Calculations on Be on Ga's site next to interstitial H in zinc-blende GaAs [F-43m] (charge 0, C3v symmetry, local vibrational mode: the 2nd highest of 4, 2-fold degenerate) with r2SCAN yield a harmonic wavenumber of 547 cm-1, a harmonic wavenumber (64-site cell, one k-point) of 559 cm-1 and a harmonic wavenumber (D in place of the defect's H) of 544 cm-1.

With B2GP-PLYP-D3(BJ)//ωB97X-D3(BJ), we obtain for the gas-phase dissociative ionization e⁻ + W(CO)4(CNMe) → W(CO)4⁺ + CNMe + 2 e⁻ (CNMe: methyl isocyanide) (remark: not checked against measurements) a thermochemical threshold energy at 0 K of 10.58 eV.

Calculations on a surface Hf atom (bonded to 6 O, and to O of the adsorbate; 3.3 Å below the adsorbate-free surface's top heavy atom) beside intact adsorbed benzaldehyde on amorphous HfO2 surface at a coverage of 6.7 OH per nm² (adsorbate coverage of 0.84 per nm²) with PBEsol ΔSCF on r²SCAN+rVV10 geometries (remark: its lab check passed, but had no case like this; one small patch, and a learned potential made the glass; its calibration, in a metal, may not carry over; less sure for a transition metal in a compound) yield a core-level Hf 4f7/2 binding energy (from the vacuum level of the adsorbate-free surface, calibrated to one measured line) of 20.44 eV.

Calculations on Al0.83Sc0.17N in the flat-layer P6_3/mmc-type hexagonal structure (planarity imposed), 8.33% of cation sites occupied by Ga (fully relaxed, single Al36Sc8Ga4N48 SQS) with r²SCAN+rVV10 yield a volume per cation site of 20.78 Å³ and a c/a ratio of 1.263.

Calculations on the dissociation of adsorbed NH3 into adsorbed NH2 and H on Mo(321) with rev-vdW-DF2 (remark: this method missed its lab check) yield an activation barrier from the adsorbed reactant of 0.65 eV and an energy of the transition state relative to the gas-phase reactant of -0.54 eV.

Calculations on a single gas-phase pair of neutral F and W atoms (lowest potential curve found, separated-atom asymptote set to zero) with scalar-relativistic MP2 (remark: not checked against measurements; lacks spin-orbit coupling, which matters here) yield an interaction energy (1.4 Å apart) of 1.344 eV, an interaction energy (1.5 Å apart) of -1.919 eV and an interaction energy (1.6 Å apart) of -3.698 eV.

With ωB97X-D3(BJ), we obtain for gaseous Co(SiH3)(CO)3⁻ (doublet, anion of: tricarbonyl(silyl)cobalt) a zero-point energy of 1.336 eV.

Calculations on As on Si's site next to a vacancy of C in 4H-SiC [P63mc] (4H polytype, charge 0, spin 1/2, on the hexagonal site of Si and the quasi-cubic site of C, about Cs symmetry, nucleus: Si with 3 C at 1.88 Å, with the most spin) with HSE06 (remark: the isotropic part lacks core polarization) yield an isotropic ²⁹Si hyperfine coupling a of -421 MHz and an axial ²⁹Si hyperfine coupling b (A∥ = a + 2b) of -50.7 MHz.

With r²SCAN+rVV10, we obtain for the reaction [C5H9O2]* + Mo(CO)6 → [C5H9O2]Mo(CO)5* + CO at a full inhibitor layer of pivalic acid (bound by tBuCOOH + OH* → C5H9O2* + H2O; 3.6 per nm²), less one molecule per cell, on a-Al2O3 with a surface OH coverage of 7.2 per nm² (supercell area of 1.11 nm²) (remark: one patch of a glass that a learned potential made; the slab has a lower form) a Bader charge of the reacting O atom at the transition state of -1.25 e, a Bader charge of the reacting Mo atom at the transition state of 1.47 e and a Bader charge of the reacting C atom at the transition state of 1.17 e.

With HISS, we obtain for a near-interfacial H_i defect in the a-HfO2/single-layer MoS2 heterostructure (4.3 Å from interface 1 in a-HfO2, coordinated by 1 Hf and 1 O in the +1 charge state and by 2 Hf in the -1 charge state) (remark: one site in one model; its depth differs with its charge; the same calculation in HSE06 missed its lab check) an effective correlation energy U (charge 0) of -4.24 eV.

Calculations on gaseous Mo(CO)2(NO) (name: dicarbonyl(nitrosyl)molybdenum) with CCSD(T)//ωB97X-D3(BJ) (remark: not checked against measurements; spin-contaminated; lacks the spin-orbit correction) yield a vertical electron affinity of 1.43 eV.

Calculations on the reaction Ta(CH3NCH2)(N(CH3)2)* → Ta(N(CH3)2)* + CH3NCH2* on Si-terminated TaSi2(10-12) with r²SCAN+rVV10//rev-vdW-DF2 (remark: this method puts whole depositions too far uphill) yield a reaction energy (each species adsorbed separately) of 0.06 eV.

Calculations on the etch step *IrBr2 + *Br → IrBr3(g) (the Ir is an adatom, and takes Br from the terrace) on Ir(111) with 3.9 Br per nm² on its terrace (1.02 nm² cell) with transition-state theory on r²SCAN+rVV10 (remark: not checked against measurements; a higher saddle may lie on the way; the products lie above the transition state; the saddle may be that of another motion) yield a log10 of the rate constant of crossing the barrier in s⁻¹ (25 °C) of 9.7, a log10 of the rate constant of crossing the barrier in s⁻¹ (250 °C) of 10.8 and a log10 of the rate constant of crossing the barrier in s⁻¹ (600 °C) of 11.4.

Calculations on polar orthorhombic (Pca21) Hf0.5Zr0.5O2 with Ce on 6.25% of the cation sites ((001) thin film under -1% biaxial strain, one quasirandom Hf15Zr15Ce2O64 supercell) with r²SCAN+rVV10 yield a density of 8.278 g/cm³ and an effective polar phonon frequency of 310 cm-1.

With PBEsol, we obtain for TiO2:Zr (rutile, 1 Zr_Ti in 8 f.u.) (coherent (110) epilayer on MoO2 substrate, SG Cm, ideal rutile crystal axes (a ≤ b)) (remark: the same calculation in PBEsol on the r2SCAN+rVV10 structure missed its lab check; for one orientation of the dopants) an optical permittivity along a of 6.14, an optical permittivity along b of 6.14 and an optical permittivity along c of 7.71.

With HSE06 (partly with r²SCAN force constants) + T-matrix and Boltzmann transport, we obtain for a P_O center in MgO (magnesium oxide) (charge -1, defect conc. 1E20 cm-3, w/o free-carrier scattering) (remark: the same calculation in r2SCAN missed its lab check on dopants that give free carriers; the defect's scattering is probably a little low) a mean phonon-defect scattering rate from the force-constant change alone (2 THz) of 0.28 ns⁻¹, a mean phonon-defect scattering rate from the force-constant change alone (3 THz) of 2.0 ns⁻¹, a mean phonon-defect scattering rate from the force-constant change alone (4 THz) of 11 ns⁻¹, a mean phonon-defect scattering rate from the force-constant change alone (6 THz) of 340 ns⁻¹, a mean phonon-defect scattering rate from the force-constant change alone (8 THz) of 190 ns⁻¹ and a mean phonon-defect scattering rate from the force-constant change alone (12 THz) of 260 ns⁻¹.

With HSE06 on r²SCAN geometries, we obtain for an O atom (bonded to 2 In and 1 Zn; to 3 In and 1 Zn without the defect; 2.72 Å from the defect) at an O vacancy (charge +2; the missing O was bonded to 3 In; nearest metals In at 2.4 Å, In at 2.6 Å, In at 2.9 Å, In at 2.9 Å and Zn at 3.2 Å) in a-In–Ga–Zn–O with cation ratio In:Ga:Zn = 10:1:1 (remark: such values missed their lab check; a learned potential made the glass) a quadrupole coupling C_Q of ¹⁷O of 5.57 MHz.

With rev-vdW-DF2, we obtain for selenium atom replacing gallium in a free-standing GaSe monolayer (remark: such values missed their lab check) a transition level above valence band (-1/-2) of 2.43 eV, a transition level below conduction band (-1/-2) of -0.57 eV and a transition level relative to the vacuum level (-1/-2) of -3.58 eV.

With rev-vdW-DF2, we obtain for subsurface interstitial N under the Si-terminated IrSi(011) surface (axes b < a < c, 1.3 N atoms/nm², most stable site 2.15 to 4.3 Å deep) (remark: this method missed its lab check on pure metals; a whole plane shifted sideways, so it may depend on the slab's size) an absorption energy (N taken from gaseous NH3 minus 3/2 H2, negative if exothermic) of 2.44 eV and an energy relative to N on the surface of 0.98 eV.

With ωB97M-V/SMD//B3LYP-D4, we obtain for the first transition state in the aqueous cleavage of the Si-N bond of Si(NH2)3-NHSiH3 (a cluster model of silicon nitride) by water (helped by HF) (3 further explicit waters, etchant at 1 mol/L, associative path; at this point: Si-O forms) a Si-N Wiberg bond order (bond to the leaving group) of 0.78, an intrinsic atomic orbital charge on the central Si of 1.73 e, an intrinsic atomic orbital charge on the leaving N of -1.21 e and a Si-O Wiberg bond order (forming bond) of 0.20.

Calculations on O_i-Zn_Si in Si (silicon) (ground-state structure at each charge state q) with r2SCAN yield a relaxation volume (charge 0) of 6.2 Å³, a slope of the formation energy with tensile biaxial strain in the (001) plane (charge 0, minimum over orientations) of -116 meV/%, a slope of the formation energy with tensile biaxial strain in the (001) plane (charge 0, maximum over orientations) of 89 meV/%, a slope of the formation energy with tensile strain under uniaxial stress along [110] (charge 0, minimum over orientations) of -71 meV/% and a slope of the formation energy with tensile strain under uniaxial stress along [110] (charge 0, maximum over orientations) of 155 meV/%.

With HSE06-D3(BJ)//r²SCAN+rVV10, we obtain for the reaction La* + 3 F* + 2 HI(g) → La vacancy + LaFI2(g) + 2 HF(g) at a top La atom (originally bonded to 9 F) on LaF3 surface with (0001) orientation (cell area 1.33 nm²) (remark: r2SCAN+rVV10 missed its lab check on which materials etch) an overall reaction energy per atom removed of 5.74 eV.

With harmonic transition-state theory on optB88-vdW//rev-vdW-DF2, we obtain for the reaction cyclo[CH2CH2CH2CH2CH2]* → cyclo[CH2CH2CH2CH2CH]* + H* on Al/Ni-terminated NiAl(110) (remark: the same calculation in rev-vdW-DF2 missed its lab check on barriers) a log10 of the forward rate constant in s⁻¹ (200 °C) of -1.4, a log10 of the forward rate constant in s⁻¹ (300 °C) of 0.9, a log10 of the forward rate constant in s⁻¹ (400 °C) of 2.6, a log10 of the backward rate constant in s⁻¹ (300 °C, per site at unit coverages) of 7.1 and a log10 of the reaction probability per collision from the gas (300 °C) of -10.6.

With transition-state theory on optB88-vdW//r²SCAN+rVV10, we obtain for the reaction N-H* + HfCp(NMe2)3 → N-Hf(C5H5)(NMe2)2* + HNMe2 (HfCp(NMe2)3 = (cyclopentadienyl)tris(dimethylamido)hafnium) at a full inhibitor layer of acetic acid (bound by AcOH + NH2* → C2H3O2* + NH3; 4.3 per nm²), less one molecule per cell, on a-Si3N4 slab terminated by NH2 (4.3 nm⁻²) and NH (4.3 nm⁻²) (supercell area 1.16 nm², p_gas = 10 Pa) (remark: not checked against measurements; its edge-sharing tetrahedra may be unusually reactive; one patch of a glass that a learned potential made; the slab has a lower form; with estimated vibrations) a log10 of the net rate per site in s⁻¹, ignoring competing reactions (150 °C) of -9.0, a log10 of the net rate per site in s⁻¹, ignoring competing reactions (250 °C) of -8.2 and a log10 of the net rate per site in s⁻¹, ignoring competing reactions (350 °C) of -7.7.

Calculations on rutile-phase TiO2 containing 1 Al in place of Ti and 1 F in place of O per 8 formula units (lowest-energy arrangement considered, -2% biaxial epitaxial strain, (110) film, space group Cm, No. 8, ideal rutile axes ordered a ≤ b) with PBEsol (remark: the same calculation in PBEsol on the r2SCAN+rVV10 structure missed its lab check) yield an optical permittivity along a of 6.06, an optical permittivity along b of 6.06 and an optical permittivity along c of 7.09.

With PBEsol (partly with r²SCAN force constants) + T-matrix and Boltzmann transport, we obtain for interstitial O in zinc-blende AlP [F-43m] (charge -2, no free-carrier scattering, 1e20 defects/cm³) (remark: the same calculation in r2SCAN missed its lab check on dopants that give free carriers; the defect's scattering is probably a little low) a lattice thermal conductivity at 300 K (with only the defect's force-constant change, as if it had no mass) of 45.2 W/(m K).

Calculations on a wurtzite ZnO(0001) film sandwiched between N-terminated TaN(111) electrodes under short-circuit conditions (tFE = 8 cation layers, TaN (rock salt) strained to the FE, abrupt interfaces, single domain) with LDA on r²SCAN+rVV10 geometries (remark: the same calculation in r2SCAN+rVV10 missed its lab check; an electrode reconstructed; sensitive to the k-mesh; carriers spilled into the film in r2SCAN+rVV10, so barriers and fields reflect a pinned band edge, not the interface; includes any change in the interface's bonding) yield a change in the electron barrier on polarization switching (pointing away from the electrode minus toward it) of -0.59 eV.

Calculations on the reaction Si-C + H2 → Si-H + H-C of one molecule with one Si-C bond in hydrogenated amorphous silicon carbonitride (a-SiCN:H, 39 at.% H, Si36N22C28H54 cell) (single typical site, bond length 1.89 Å, target Si coordination: 1 N and 3 C, leaving C coordination: 4 Si, angles to the bond at C: 89°, 104°, 132°) with r²SCAN+rVV10 (remark: this method missed its lab check on reaction energies; the glass is a bond-switching model) yield a free energy of reaction (each gas at 1 bar, 25 °C) of 2.38 eV, a free energy of reaction (each gas at 1 bar, 400 °C) of 2.89 eV and a free energy of reaction (each gas at 1 bar, 900 °C) of 3.58 eV.

Calculations on an O atom (bonded to 2 In and 1 Ga; 1.81 Å from the defect) at interstitial H (charge +1; as a hydroxyl; nearest metals Ga at 2.5 Å, In at 2.5 Å, In at 2.5 Å, Zn at 2.7 Å and In at 3.3 Å) in a-In–Ga–Zn–O with cation ratio In:Ga:Zn = 4:1:1 with LAK on r²SCAN geometries (remark: such values missed their lab check; a learned potential made the glass) yield a quadrupole coupling C_Q of ¹⁷O of 2.16 MHz.

Calculations on the formation of TeH(GeH3) and GeH2(OH)2 from H2O and Te(GeH3)(GeH2OH) in aqueous solution (undissociated solutes at 1 mol L⁻¹ in pure water, no explicit solvent molecules) with DLPNO-CCSD(T)/CBS//B3LYP-D4 plus ωB97M-V/SMD solvation (remark: checked against only a few measurements) yield a Gibbs energy of reaction at 25 °C of 22.8 kJ/mol.

With r²SCAN + Boltzmann transport with a constant mean free path, we obtain for Al2Zr3 [P4_2/mnm, tetragonal] (crystal structure from r2SCAN) (remark: this method missed its lab check; so anisotropic that a polycrystal's value can lie far from the mean) an ordinary weak-field Hall coefficient at 295 K (negative if electron-like) (field along a) of 1.29 ×10⁻¹⁰ m³/C, an ordinary weak-field Hall coefficient at 295 K (negative if electron-like) (field along c) of 3.93 ×10⁻¹⁰ m³/C and an ordinary weak-field Hall coefficient at 295 K (negative if electron-like) (averaged over directions) of 2.17 ×10⁻¹⁰ m³/C.

With rev-vdW-DF2 with HSE06 band edges, we obtain for a Zr_In center in ordered In0.75Al0.25As [P-43m, cubic] (ordered alloy, elemental reference states for all atomic chemical potentials) (remark: not checked against measurements) a formation energy with Fermi level in mid gap of -0.32 eV and a most stable charge with Fermi level in mid gap of 1 e.